Relaxed structures from a DFT study of interstitial O at the As core of the 30° Shockley partial in GaAs (F-43m)

They can include metastable forms and reference structures, such as a clean host or a free molecule. Learned potentials proposed many of the starting structures, and made any amorphous part.

The defect in the dipole's cell (As288Ga288O, charge +2), relaxed in r2SCAN:
577
Lattice="21.4436 -19.6645 0.9696 20.3312 19.6645 -0.8532 0 0 16.0337" pbc="T T T"
As 12.491 9.405 -0.366
Ga 28.724 10.225 -0.288
As 17.192 6.133 -0.188
As 24.151 6.123 -0.155
Ga 19.513 6.94 -0.155
Ga 26.458 6.937 -0.207
As 19.487 9.396 -0.171
As 26.427 9.389 -0.213
Ga 14.826 10.212 -0.239
Ga 21.804 10.207 -0.165
As 14.854 12.674 -0.211
Ga 24.117 13.48 -0.158
As 21.915 2.852 -0.07
Ga 17.256 3.68 -0.122
Ga 24.22 3.67 -0.096
As 21.806 12.664 -0.131
Ga 17.184 13.484 -0.141
As 17.253 15.943 -0.053
As 24.143 15.936 -0.082
Ga 19.583 16.776 -0.03
As 19.728 -0.416 0.073
Ga 15.212 0.406 0.071
Ga 22.03 0.398 0.051
As 17.564 -3.687 0.221
Ga 26.866 -2.859 0.239
As 12.962 -0.444 0.177
Ga 12.985 -2.91 0.299
As 31.644 -3.59 0.394
Ga 10.731 -6.3 0.474
Ga 31.624 -6.072 0.493
As 10.756 -3.891 0.481
As 8.394 -7.005 0.593
Ga 6.108 -2.894 0.716
O 10.562 2.538 0.663
Ga 33.997 -2.814 0.856
As 6.154 -0.419 0.857
Ga 3.913 0.445 0.961
As 41.227 -0.424 1.094
Ga 38.936 0.41 1.16
As 4.217 2.888 1.189
Ga 6.578 3.699 1.225
As 34.164 -0.373 1.285
As 6.627 6.152 1.35
Ga 34.489 3.745 1.503
As 34.529 6.186 1.54
Ga 8.97 6.928 1.544
Ga 11.327 10.249 1.614
As 32.192 2.988 1.678
As 13.686 6.129 1.712
Ga 29.91 6.995 1.673
As 29.892 9.434 1.693
As 9.607 -0.605 1.789
Ga 13.832 3.678 1.814
As 27.623 6.133 1.789
Ga 16.015 6.946 1.8
Ga 22.991 6.936 1.849
As 16 9.403 1.779
As 22.96 9.39 1.836
Ga 18.324 10.212 1.831
Ga 25.271 10.202 1.799
As 25.264 12.655 1.828
As 18.43 2.855 1.911
As 25.385 2.855 1.912
Ga 20.744 3.669 1.92
Ga 27.683 3.677 1.851
As 20.678 6.124 1.858
As 18.34 12.671 1.866
Ga 20.659 13.487 1.883
Ga 23.029 16.776 1.948
As 30.046 -0.413 1.955
Ga 25.524 0.402 2.012
As 20.713 15.945 1.968
As 16.285 -0.422 2.128
As 23.223 -0.419 2.052
Ga 18.581 0.405 2.078
As 11.607 2.64 2.078
As 18.728 -16.791 2.206
Ga 21.038 -15.956 2.166
As 21.107 -13.502 2.249
As 21.047 -3.685 2.196
Ga 16.412 -2.876 2.229
Ga 23.361 -2.871 2.196
Ga 11.856 0.232 2.239
Ga 16.5 -12.672 2.312
Ga 23.427 -12.682 2.253
As 16.506 -10.223 2.339
As 23.451 -10.225 2.287
Ga 18.814 -9.407 2.292
Ga 25.776 -9.411 2.327
As 18.793 -6.954 2.28
As 25.769 -6.955 2.305
Ga 21.106 -6.139 2.261
As 14.118 -3.711 2.319
As 28.054 -3.68 2.285
Ga 30.375 -2.826 2.321
Ga 14.159 -6.164 2.358
Ga 28.095 -6.136 2.377
Ga 9.562 -2.995 2.413
Ga 32.17 0.649 2.384
As 30.448 -10.26 2.479
Ga 11.878 -9.443 2.469
As 11.863 -7 2.499
As 32.793 -6.938 2.532
Ga 7.237 -6.199 2.612
As 7.257 -3.754 2.667
Ga 7.512 0.42 2.746
Ga 35.133 -6.155 2.751
As 35.19 -3.695 2.841
Ga 37.544 -2.894 2.927
As 2.837 -0.423 2.967
Ga 0.553 0.422 3.03
As 37.79 -0.44 3.145
As 7.803 2.839 3.221
Ga 35.505 0.363 3.253
As 35.616 2.852 3.462
As 10.16 6.079 3.59
Ga 33.38 6.987 3.563
As 12.494 9.401 3.644
Ga 10.143 3.604 3.735
Ga 31.086 3.844 3.69
As 31.052 6.258 3.681
Ga 12.494 6.925 3.697
Ga 28.736 10.22 3.718
As 28.844 2.857 3.844
As 17.189 6.123 3.823
Ga 26.465 6.946 3.798
As 19.489 9.395 3.837
As 26.431 9.398 3.793
Ga 14.824 10.216 3.771
Ga 21.806 10.21 3.843
As 14.845 12.681 3.801
Ga 24.132 13.488 3.849
As 14.959 2.84 3.878
As 21.919 2.854 3.935
Ga 17.277 3.667 3.912
Ga 24.222 3.67 3.909
As 24.159 6.125 3.851
Ga 19.51 6.938 3.855
As 21.817 12.669 3.876
Ga 17.176 13.485 3.872
As 24.186 15.949 3.922
Ga 22.066 0.402 4.048
Ga 28.918 0.376 3.98
As 17.235 15.944 3.967
Ga 19.561 16.773 3.983
As 19.772 -0.418 4.073
As 26.631 -0.423 4.059
Ga 15.09 0.39 4.121
As 22.182 -16.782 4.165
Ga 17.575 -15.965 4.224
Ga 24.511 -15.949 4.168
As 17.583 -3.694 4.228
As 24.534 -3.689 4.222
Ga 19.884 -2.872 4.192
As 17.641 -13.507 4.301
As 24.583 -13.495 4.26
Ga 19.95 -12.683 4.26
Ga 26.914 -12.68 4.32
As 19.968 -10.226 4.294
As 26.95 -10.219 4.344
Ga 22.284 -9.41 4.287
As 15.331 -6.97 4.349
As 22.269 -6.954 4.273
Ga 17.635 -6.148 4.287
Ga 24.59 -6.144 4.295
Ga 26.853 -2.867 4.255
As 12.805 -0.538 4.323
As 13.051 -10.243 4.442
Ga 15.352 -9.417 4.355
As 29.299 -6.932 4.406
As 31.661 -3.587 4.398
Ga 12.969 -2.965 4.356
Ga 29.285 -9.405 4.454
Ga 10.671 -6.149 4.492
Ga 31.63 -6.07 4.498
As 10.64 -3.673 4.506
As 8.383 -6.997 4.602
Ga 6.176 -2.899 4.716
As 6.423 -0.434 4.812
Ga 34.038 -2.851 4.85
Ga 4.097 0.42 4.929
Ga 32.254 0.645 4.867
As 41.154 -0.425 5.122
Ga 38.865 0.414 5.202
As 4.251 2.877 5.184
Ga 6.601 3.683 5.227
As 34.38 -0.438 5.281
As 6.645 6.144 5.351
Ga 34.508 3.75 5.48
As 34.536 6.19 5.549
As 32.227 2.97 5.641
Ga 8.982 6.94 5.551
Ga 11.327 10.254 5.62
As 13.679 6.111 5.733
Ga 29.904 7.002 5.711
As 29.89 9.438 5.714
As 11.406 2.773 5.771
Ga 13.739 3.649 5.835
Ga 27.674 3.682 5.83
As 27.618 6.137 5.798
Ga 16.01 6.934 5.811
As 15.996 9.394 5.785
As 22.96 9.388 5.844
Ga 18.322 10.206 5.838
Ga 25.27 10.197 5.809
As 25.258 12.648 5.843
As 18.456 2.853 5.93
As 25.378 2.855 5.921
Ga 20.761 3.671 5.933
As 20.682 6.124 5.865
Ga 22.994 6.935 5.855
As 18.342 12.665 5.87
Ga 20.662 13.485 5.886
Ga 23.035 16.782 5.94
As 30.244 -0.356 5.95
As 20.719 15.944 5.965
As 16.326 -0.432 6.092
As 23.197 -0.422 6.08
Ga 18.612 0.403 6.059
Ga 25.488 0.401 6.05
As 18.714 -16.788 6.218
Ga 21.028 -15.953 6.175
As 21.044 -3.686 6.212
Ga 16.424 -2.886 6.228
Ga 23.356 -2.873 6.208
As 21.101 -13.499 6.258
Ga 16.504 -12.668 6.318
Ga 23.421 -12.673 6.262
As 23.451 -10.217 6.294
Ga 18.814 -9.406 6.304
Ga 25.778 -9.403 6.336
As 18.791 -6.953 6.295
As 25.777 -6.944 6.312
Ga 21.103 -6.14 6.273
As 14.144 -3.751 6.333
As 28.078 -3.659 6.289
Ga 30.404 -2.789 6.319
Ga 11.636 0.366 6.323
As 16.506 -10.219 6.353
Ga 11.877 -9.449 6.446
As 11.867 -7.009 6.443
Ga 14.173 -6.195 6.37
Ga 28.106 -6.12 6.382
As 30.449 -10.252 6.485
As 32.79 -6.935 6.542
Ga 7.229 -6.213 6.631
Ga 9.53 -3.014 6.632
As 7.228 -3.773 6.712
Ga 35.128 -6.152 6.771
As 35.175 -3.692 6.876
Ga 37.523 -2.882 6.948
As 2.873 -0.415 6.903
Ga 7.357 0.44 6.942
Ga 0.583 0.423 6.984
As 37.706 -0.421 7.201
As 9.517 -0.621 7.27
Ga 35.408 0.438 7.34
As 7.758 2.861 7.261
As 35.595 2.897 7.48
As 10.151 6.085 7.596
Ga 33.373 6.991 7.571
Ga 10.147 3.605 7.651
Ga 31.089 3.726 7.678
As 31.071 6.177 7.681
Ga 12.485 6.933 7.703
As 12.492 9.407 7.651
Ga 28.724 10.223 7.729
As 28.817 2.882 7.842
As 17.196 6.132 7.831
Ga 26.459 6.936 7.81
As 19.488 9.396 7.847
As 26.427 9.388 7.804
Ga 14.827 10.212 7.778
As 14.854 12.674 7.806
Ga 29.004 0.438 7.915
As 14.96 2.847 7.864
Ga 17.27 3.68 7.906
Ga 24.225 3.67 7.922
As 24.152 6.123 7.862
Ga 19.516 6.94 7.862
Ga 21.804 10.206 7.852
As 21.805 12.663 7.886
Ga 17.184 13.484 7.875
Ga 24.115 13.477 7.858
As 24.139 15.933 7.933
As 26.703 -0.409 8.036
As 21.922 2.851 7.951
As 17.252 15.943 7.963
Ga 19.581 16.776 7.985
As 19.736 -0.418 8.098
Ga 15.222 0.407 8.092
Ga 22.036 0.398 8.071
As 22.189 -16.782 8.16
Ga 17.571 -15.959 8.237
Ga 24.518 -15.95 8.16
As 17.571 -3.691 8.247
As 24.545 -3.681 8.228
Ga 19.875 -2.871 8.206
As 12.978 -0.466 8.205
As 17.639 -13.503 8.312
As 24.585 -13.496 8.258
Ga 19.948 -12.681 8.27
Ga 26.919 -12.688 8.318
As 19.971 -10.225 8.303
As 26.95 -10.224 8.348
Ga 22.286 -9.406 8.296
As 22.275 -6.95 8.281
Ga 17.626 -6.146 8.301
Ga 24.595 -6.136 8.3
Ga 12.994 -2.928 8.33
Ga 26.865 -2.858 8.255
Ga 15.343 -9.424 8.372
As 15.322 -6.975 8.375
As 29.294 -6.931 8.414
As 31.643 -3.588 8.41
As 13.031 -10.225 8.452
Ga 29.281 -9.403 8.46
Ga 10.733 -6.308 8.493
Ga 31.623 -6.07 8.508
As 10.76 -3.899 8.504
As 8.393 -7.008 8.611
Ga 6.103 -2.899 8.73
Ga 33.997 -2.813 8.873
As 6.141 -0.424 8.867
Ga 3.903 0.447 8.972
As 41.224 -0.424 9.108
Ga 38.934 0.41 9.175
As 4.21 2.89 9.2
As 34.165 -0.372 9.302
Ga 6.572 3.696 9.25
As 6.63 6.153 9.367
Ga 34.489 3.745 9.52
As 34.529 6.185 9.558
Ga 8.974 6.943 9.557
Ga 11.325 10.256 9.627
As 11.428 2.801 9.679
As 32.192 2.989 9.695
As 13.686 6.13 9.732
Ga 29.911 6.995 9.69
As 29.893 9.434 9.711
As 9.58 -0.622 9.795
Ga 13.741 3.673 9.816
As 27.624 6.134 9.807
Ga 16.014 6.943 9.818
As 15.999 9.401 9.796
Ga 18.323 10.211 9.847
Ga 25.271 10.202 9.816
As 25.263 12.654 9.845
As 18.44 2.856 9.933
As 25.388 2.855 9.931
Ga 20.751 3.67 9.94
Ga 27.685 3.678 9.87
As 20.68 6.124 9.876
Ga 22.992 6.936 9.867
As 22.961 9.39 9.853
As 18.339 12.67 9.883
Ga 20.658 13.486 9.899
As 30.046 -0.412 9.972
Ga 25.527 0.402 10.031
As 20.71 15.944 9.984
Ga 23.025 16.774 9.963
As 23.226 -0.419 10.073
Ga 11.765 0.392 10.132
Ga 18.581 0.406 10.099
As 18.721 -16.791 10.218
Ga 21.028 -15.954 10.172
As 21.051 -3.686 10.217
Ga 16.413 -2.871 10.248
Ga 23.363 -2.872 10.214
As 16.283 -0.417 10.152
As 21.104 -13.501 10.263
Ga 16.501 -12.675 10.332
Ga 23.423 -12.677 10.265
As 23.449 -10.222 10.301
Ga 18.816 -9.408 10.311
Ga 25.772 -9.405 10.339
As 18.796 -6.955 10.3
As 25.768 -6.95 10.319
Ga 21.108 -6.14 10.279
As 14.12 -3.705 10.35
As 28.054 -3.676 10.301
Ga 30.375 -2.824 10.338
As 16.508 -10.227 10.362
Ga 14.159 -6.161 10.384
Ga 28.094 -6.13 10.391
Ga 9.558 -3.01 10.434
Ga 32.171 0.65 10.401
As 30.445 -10.248 10.49
Ga 11.878 -9.442 10.488
As 11.863 -7 10.52
As 32.793 -6.933 10.547
Ga 7.235 -6.201 10.629
As 7.251 -3.757 10.682
Ga 35.133 -6.153 10.767
Ga 7.487 0.422 10.756
As 35.191 -3.694 10.857
Ga 37.544 -2.893 10.944
As 2.832 -0.425 10.98
Ga 0.548 0.421 11.044
As 37.792 -0.439 11.163
As 7.774 2.84 11.241
Ga 35.506 0.363 11.27
As 35.616 2.851 11.479
Ga 10.155 3.6 11.561
As 10.152 6.084 11.588
Ga 33.381 6.987 11.581
Ga 31.088 3.845 11.708
As 31.053 6.259 11.699
Ga 12.483 6.935 11.703
As 12.491 9.409 11.658
Ga 28.738 10.225 11.735
As 17.189 6.126 11.839
Ga 26.466 6.948 11.816
As 26.433 9.4 11.811
Ga 14.823 10.218 11.786
As 14.846 12.683 11.817
As 14.93 2.853 11.862
As 28.845 2.858 11.862
Ga 17.254 3.67 11.913
Ga 24.224 3.671 11.928
As 24.16 6.126 11.869
Ga 19.51 6.938 11.871
As 19.488 9.395 11.854
Ga 21.806 10.21 11.86
As 21.816 12.669 11.893
Ga 17.176 13.486 11.889
Ga 24.13 13.487 11.866
As 24.181 15.948 11.938
Ga 28.92 0.377 11.999
As 21.921 2.854 11.954
As 17.235 15.945 11.984
Ga 19.562 16.774 12.001
As 19.771 -0.418 12.092
As 26.633 -0.422 12.078
Ga 15.05 0.408 12.121
Ga 22.066 0.402 12.066
As 22.161 -16.781 12.171
Ga 17.576 -15.966 12.241
Ga 24.479 -15.943 12.164
As 17.582 -3.692 12.247
As 24.536 -3.689 12.241
Ga 19.884 -2.871 12.211
As 17.642 -13.509 12.319
As 24.577 -13.49 12.27
Ga 19.951 -12.684 12.277
Ga 26.907 -12.667 12.324
As 19.97 -10.227 12.312
Ga 22.286 -9.41 12.305
As 22.271 -6.954 12.291
Ga 17.636 -6.145 12.305
Ga 24.591 -6.143 12.312
Ga 12.94 -2.871 12.338
Ga 26.855 -2.867 12.273
As 12.724 -0.421 12.267
As 26.946 -10.209 12.354
Ga 15.352 -9.415 12.375
As 15.332 -6.966 12.37
As 29.298 -6.925 12.42
As 31.661 -3.585 12.415
As 13.052 -10.242 12.46
Ga 29.28 -9.395 12.464
Ga 10.673 -6.137 12.51
Ga 31.63 -6.068 12.514
As 10.638 -3.657 12.528
As 8.385 -6.991 12.619
Ga 6.17 -2.901 12.731
As 6.416 -0.439 12.827
Ga 34.039 -2.85 12.867
Ga 4.089 0.417 12.941
Ga 32.256 0.645 12.885
As 41.156 -0.425 13.14
Ga 38.866 0.413 13.22
As 4.192 2.878 13.175
Ga 6.511 3.7 13.199
As 34.381 -0.438 13.298
As 6.63 6.156 13.351
Ga 34.511 3.75 13.499
Ga 8.972 6.955 13.547
As 11.369 2.814 13.619
As 34.537 6.189 13.566
Ga 11.325 10.255 13.635
As 32.23 2.97 13.659
As 13.675 6.123 13.737
Ga 29.905 7.004 13.728
As 29.891 9.441 13.731
Ga 13.702 3.664 13.808
Ga 27.675 3.683 13.848
As 27.618 6.138 13.815
Ga 16.008 6.938 13.825
As 15.996 9.397 13.801
Ga 25.27 10.199 13.826
As 18.441 2.856 13.934
As 25.379 2.855 13.939
Ga 20.751 3.671 13.946
As 20.681 6.124 13.882
Ga 22.993 6.935 13.871
As 22.96 9.389 13.861
Ga 18.322 10.207 13.854
As 18.342 12.666 13.887
As 25.259 12.65 13.86
Ga 20.662 13.486 13.903
As 30.246 -0.356 13.969
As 20.72 15.945 13.983
Ga 23.037 16.782 13.959
As 16.302 -0.422 14.092
As 23.197 -0.422 14.097
Ga 18.594 0.406 14.068
Ga 25.488 0.401 14.068
As 18.714 -16.789 14.236
Ga 21.027 -15.954 14.193
As 21.044 -3.686 14.229
Ga 16.413 -2.875 14.239
Ga 23.356 -2.874 14.226
As 21.102 -13.5 14.275
Ga 16.506 -12.669 14.336
Ga 23.421 -12.674 14.278
As 23.453 -10.218 14.312
Ga 18.816 -9.407 14.322
As 18.793 -6.953 14.312
As 25.778 -6.944 14.33
Ga 21.105 -6.141 14.29
As 14.121 -3.709 14.318
As 28.079 -3.659 14.308
Ga 30.405 -2.789 14.337
Ga 11.597 0.446 14.341
As 16.508 -10.22 14.37
Ga 25.778 -9.402 14.353
Ga 14.163 -6.162 14.373
Ga 28.107 -6.121 14.401
As 30.443 -10.242 14.49
Ga 11.878 -9.444 14.462
As 11.866 -7.002 14.459
As 32.789 -6.934 14.559
Ga 7.231 -6.207 14.648
Ga 9.525 -2.987 14.65
As 7.228 -3.766 14.728
Ga 35.128 -6.152 14.788
As 35.176 -3.692 14.894
As 2.878 -0.414 14.925
Ga 37.524 -2.882 14.966
Ga 0.587 0.422 15.005
Ga 7.351 0.444 14.951
As 37.708 -0.421 15.219
As 7.636 2.88 15.192
As 9.52 -0.595 15.298
Ga 35.409 0.438 15.358
Ga 9.972 3.675 15.378
As 35.599 2.896 15.499
As 10.135 6.115 15.592
Ga 33.374 6.992 15.587
Ga 31.089 3.726 15.695
As 31.072 6.178 15.697
Ga 12.483 6.931 15.709
As 14.941 2.845 15.848
Ga 29.004 0.437 15.932
As 28.817 2.882 15.859
As 26.703 -0.41 16.053
As 22.187 -16.783 16.181
Ga 24.514 -15.952 16.182
As 24.545 -3.683 16.246
Ga 19.87 -2.869 16.219
Ga 17.575 -15.96 16.258
As 17.641 -13.504 16.33
As 24.584 -13.497 16.275
Ga 19.951 -12.682 16.289
Ga 26.917 -12.687 16.329
As 19.973 -10.226 16.32
Ga 22.289 -9.408 16.315
As 22.276 -6.952 16.299
Ga 17.623 -6.142 16.313
Ga 24.597 -6.138 16.319
As 26.95 -10.225 16.366
Ga 15.341 -9.416 16.381
As 15.317 -6.964 16.376
As 29.295 -6.936 16.433
As 13.031 -10.223 16.467
Ga 29.284 -9.41 16.478
